Pt8In2Se in P4/mmm was studied in DFT (LDA), where its crystal density equals 17.72 g/cc, its average nearest-neighbor distance equals 2.688 Å, its a equals 3.960 Å, its c equals 11.17 Å and its mean distance between the Pt site and its first-shell neighbors equals 2.799 Å.